First-principles data

1. monoclinic ZrO2 (space group P21/c), vacancy of O next to a vacancy of Zr, charge -3, spin 1/2, on the O site with 3 Zr at a mean 2.09 Å, about C1 symmetry, nucleus: Zr with 6 O at 2.04 to 2.26 Å, with the most spin: DFT-HSE06 (remark: hardly checked against measurements for such a metal; much of the isotropic part may be the PAW potential's error; the isotropic part is numerically unsure by about 3 MHz; the orbital term is left out, and may be large; the isotropic part lacks core polarization) isotropic component of the ⁹¹Zr hyperfine tensor -99.2 MHz